formula  space group  method  result
FePS  P2₁/c  r²SCAN  electron eff. mass (30° off the (100) normal) 1.1 m₀; effective electron mass at 30° to the c direction 2.9 m₀; electron m* (∥ b) 3.7 m₀
MnGeF₄  Pmn2₁  r²SCAN+U  electron m* (∥ b) 0.83 m₀; electron effective mass m_e* along the a direction 0.86 m₀; effective mass of electrons along the crystallographic c axis 1.1 m₀
Tl2Cr2TiSe6  C2/m  r²SCAN+rVV10  electron m* (∥ b) 1.0 m₀; electron effective mass at 3° from the normal to the ab plane 2.0 m₀; effective electron mass at 3° to the a direction 3.7 m₀
C₁₆H₁₀N₂O₃  P1̄  r²SCAN+rVV10  effective electron mass at 15° to the [111] direction 5.1 m₀; effective electron mass at 16° to the [111̄] direction 8.3 m₀; effective electron mass at 10° to the [11̄0] direction 37 m₀
PuMgSr₂O₆  P2₁/c  r²SCAN  electron m* (∥ b) 8.1 m₀; electron eff. mass (8° off the (100) normal) 28 m₀
VCaRbS₄  P2₁/m  r²SCAN+rVV10  electron m* (∥ b) 0.93 m₀; effective electron mass at 10° to the a direction 2.5 m₀; electron effective mass at 10° from the normal to the ab plane 5.7 m₀
C₆H₁₂O₂  P1̄  r²SCAN+rVV10  effective electron mass at 10° to the [110] direction 3.1 m₀; effective electron mass at 16° to the [11̄0] direction 9.3 m₀
RbCrH2F6  C2/c  r²SCAN+U+rVV10  out-of-plane (⊥ ab) electron effective mass m* 12 m₀